Computed values

With RPBE ΔSCF on r2SCAN+rVV10 geometries, we obtain for a surface Ru atom (bonded to H, 6 Al and 4 Ru, and to C of the adsorbate; 0.1 Å above the adsorbate-free surface's top heavy atom; one of 2 alike) beside intact adsorbed Sn(NMe2)4 on clean (110) surface of RuAl (θ = 1.00 nm⁻²) (remark: its lab check passed, but had no case like this; partly dissociated, with a bond stretched by over 18%; at best metastable, as a reacted form is lower) a Ru 3d5/2 core-level shift with respect to the substrate line of 0.04 eV.